When Ni2AuIn3 intermetallic [Cccm, No. 66] is calculated with DFT-PBE, the average DOS within approximately ±0.4 eV of the Fermi level is 0.445 states/eV per atom.

When B4Ge [R-3m] is calculated with DFT-r2SCAN, the average DOS within approximately ±0.4 eV of the Fermi level is 0.037 states/eV per atom.

We ran DFT-PBE on W3SO12 [Pmmm] and found that its average DOS within approximately ±0.4 eV of the Fermi level is 0.209 states/eV per atom.

When the manganese iron telluride Mn2FeTe3 [R-3c, No. 167] (at a pressure of 2 GPa) is calculated with DFT-PBEsol, the average DOS within approximately ±0.4 eV of the Fermi level is 1.101 states/eV per atom, the spin polarization near the Fermi level is -32.33 % and the maximum site-projected spin moment is 2.350 Bohr magnetons.

We ran DFT-PBEsol on the tungsten titanium vanadium sulfide WTi2VS8 [Cmm2, No. 35] and found that its average DOS within approximately ±0.4 eV of the Fermi level is 0.590 states/eV per atom.

When the copper tin oxide CuSnO3 [Pca2_1, No. 29] is calculated with vdW-DF2, the average DOS within approximately ±0.4 eV of the Fermi level is 0.327 states/eV per atom.

We ran PBE+U on FeCo3Te8 [R-3] and found that its average DOS within approximately ±0.4 eV of the Fermi level is 0.253 states/eV per atom, its spin polarization near the Fermi level is 81.06 % and its maximum site-projected spin moment is 2.417 Bohr magnetons.

We ran DFT (LDA) on PtNi2 [I4/mmm] and found that its average DOS within approximately ±0.4 eV of the Fermi level is 1.560 states/eV per atom, its spin polarization near the Fermi level is -40.04 % and its maximum site-projected spin moment is 0.579 Bohr magnetons.

We ran DFT-PBE on LaB12Pb [P4/mmm, No. 123] ((001) biaxial strain, ε = +1%) and found that its average DOS within approximately ±0.4 eV of the Fermi level is 0.084 states/eV per atom.

We ran SCAN on L10 MnPd and found that its average DOS within approximately ±0.4 eV of the Fermi level is 0.338 states/eV per atom and its maximum site-projected spin moment is 4.123 Bohr magnetons. As measured, MnPd (CuAuI type, P4/mmm) has an ordered moment of 4.4 μB (for Mn, 298 K, neutron diffraction).

When Na2IrO3 [C2/m] is calculated with DFT-r2SCAN, the average DOS within approximately ±0.4 eV of the Fermi level is 0.354 states/eV per atom, the spin polarization near the Fermi level is -67.61 % and the maximum site-projected spin moment is 0.611 Bohr magnetons. In experiments on it, the ordered moment is 0.22 μB (for Ir, zigzag order, neutron diffraction).

We ran rev-vdW-DF2 on TaMo3S4Se4 [P3m1, No. 156] ((0001) biaxial strain, ε = +1%) and found that its average DOS within approximately ±0.4 eV of the Fermi level is 0.209 states/eV per atom, its energy relative to the unstrained structure is 2.592 meV per atom and its half-trace of the in-plane stress tensor (compression negative) is 2.289 GPa.